1. Cu3Au-type Pt₃Sn (311) surface, 3.6 Å thick: r2SCAN+D3(BJ)-ATM+SOC electronic density of states near the Fermi level (within about 0.2 eV) 0.915 states/eV per atom
2. HfTa₄C₅ (space group I4/m): TASK electronic density of states near the Fermi level (within about 0.2 eV) 0.258 states/eV per atom